Simulation summary

Q: What does r²SCAN give for the chromium sulfide Cr2S3 (R-3c)?
A: The ρ is 3.89 g/cm³ and the cohesive energy is 4.20 eV per atom.
When Cr2S3 (phase not stated) is measured, the density is 3.8 g/cm³ (at STP) and the cohesive energy is 4.05 eV per atom (heats of formation).

Q: What does r²SCAN+rVV10 give for the cobalt aluminum sulfide Co2Al2S5 (Pm)?
A: The ρ is 3.25 g/cm³, the E_compound − E_competing phases is 24 meV per atom and the cohesive energy is 4.56 eV per atom.